Simulation summary

Crystal, System, Functional, Remark, "min. E_seg, E(most stable segregation site) − E(most stable site in bulk Cu) [eV]"
Mg in the Cu (fcc) Σ7 (111) twist grain boundary, solute coverage 0.86 atoms/nm², RPBE, the same calculation in r2SCAN missed its lab check, -0.17